When Rb2 Sc1 Te4 Y1 (P2/m, #10) is calculated with r2SCAN+rVV10, the splitting of the top two valence bands is 0.00 eV. When Na2HoErS4 (P2/m) is calculated with DFT-r2SCAN, the splitting of the top two valence bands is 0.00 eV. We ran DFT-r2SCAN on O7 Pb2 Tb2 (Fd-3m, #227) and found that its splitting of the top two valence bands is 0.00 eV. We ran DFT-r2SCAN on B2 K1 O6 Ra1 Y1 (R3m, #160) and found that its splitting of the top two valence bands is 0.51 eV.